Computed values

rhombohedral Ca2 La1 Nb1 O6 [No. 146], +1% isotropic strain within the (0001) plane by GAM -> theoretical band gap 3.6 eV
trigonal As2 In6 P3 Sb1 [No. 156] by DFT-LDA -> formation energy from the elements -0.2 eV atom⁻¹
tetragonal Pb1 Se2 [No. 140] by HSE06 hybrid DFT -> theoretical band gap 0.3 eV
trigonal Cs1 K1 Na2 Te2 [No. 164] by DFT (PBEsol) -> electron band mass 0.21 m₀
trigonal Li2 Nb2 O1 Se3 [No. 156] by DFT-LDA -> directionally averaged hole effective mass (harmonic mean) 0.878 m₀
ZnCdS2 [Pmc21] by BLYP (remark: doubtful: it includes the strain energy of another functional's geometry) -> energy of mixing ΔE_mix (reference states: CdS and ZnS, both in space group P63mc) 12.76 meV atom⁻¹
hexagonal Ag1 Al2 Cu1 O4 [No. 187] by DFT (PBEsol) -> single-crystal elastic constant C33 535.3 GPa, single-crystal elastic constant C44 26.42 GPa, Voigt-Reuss-Hill Poisson ratio ν_VRH 0.322
tetragonal F1 K3 O4 [No. 139] by AM05 -> N(E) within ~0.2 eV of EF 1.298 states/eV per atom
cubic Os2 Sn1 Ti1 [No. 225] by PET-MAD-S 1.6 (machine-learned potential) -> formation energy from the elements -0.3 eV atom⁻¹
monoclinic Cs1 Ga1 Se2 [No. 15], at 1 gigapascals by r2SCAN meta-GGA -> static dielectric constant ε0 8
monoclinic Cu2 Ge1 S3 Te1 Zn1 [No. 8] by r2SCAN meta-GGA (remark: without LO-TO splitting) -> highest optical phonon frequency at Γ 351 cm-1
MoPtAl2 [P4/mmm] by DFT (PBEsol) -> incompressibility 194 GPa
Pb3SnS4 [C2/m], +1.5% biaxial strain in the (001) plane by DFT (PBEsol) -> E_strain 3.476 meV atom⁻¹, mean biaxial stress (tension positive) 1.492 GPa
monoclinic Cu2SiS3, (001) in-plane biaxial strain of +3%, no out-of-plane cell relaxation by r2SCAN meta-GGA -> E_strain 19.23 meV atom⁻¹, mean biaxial stress (tension positive) 5.455 GPa
triclinic Ag1 In1 Te5 Zn3 [No. 1] by MACE-MPA-0 (machine-learned potential) -> incompressibility 42 GPa
tetragonal Al3 Co4 Si1 [No. 123] by PET-OMat-S (machine-learned potential) -> single-crystal elastic constant C44 127.8 GPa, Voigt-Reuss-Hill Poisson ratio ν_VRH 0.299, isotropic aggregate VP 6.855 km s⁻¹, polycrystalline shear wave velocity 3.669 km s⁻¹, elastic Debye temperature θD 542.4 K